First-principles data

monoclinic TcRu3Ge4 (space group P21, No. 4)
functional: r2SCAN
current spin polarisation (positive for majority spin): 0.0 %
smallest principal value of the plasma frequency tensor: 1.23 eV
ħω_p (largest principal component): 2.12 eV
resistivity scaling figure of merit ρ0 × λ: 32.8 10⁻¹⁶ Ω m²
minimum ρλ over the transport axes: 24.2 10⁻¹⁶ Ω m²
ρλ figure of merit along the least favorable axis: 61.9 10⁻¹⁶ Ω m²